With DFT (r2SCAN), we obtain for Sc$_{5}$SiSe$_{5}$ (space group Cm) (spin-orbit: if heavy) a lowest principal value of ρ$_{e}$-ph at 300 K from r2SCAN with any correction for spin-orbit interaction of 24.81 micro-ohm cm, a resistivity along the most resistive direction divided by that along the least resistive (r²SCAN, any spin-orbit correction included) of 1.39, a phonon contribution to the resistivity at 77 K from Ziman's formula with the r2SCAN functional and any spin-orbit coupling (SOC) correction of 3.55 micro-ohm cm, a temperature coefficient of the phonon-limited resistivity at 300 K (r2SCAN, with any spin-orbit correction) of 0.382 % per K, an electron transport relaxation time τ$_{tr}$ at 300 K (Drude model, r2SCAN, incl. any SOC correction) of 21.0 fs and an ω$_{p}$ (r2SCAN + SOC correction, if any) of 2.80 eV.
Calculations on Zr3Ni4Ge4 (space group Immm) with DFT (r2SCAN) yield a lowest principal value of ρ$_{e}$-ph at 300 K from r2SCAN with any correction for spin-orbit interaction of 28.07 micro-ohm cm.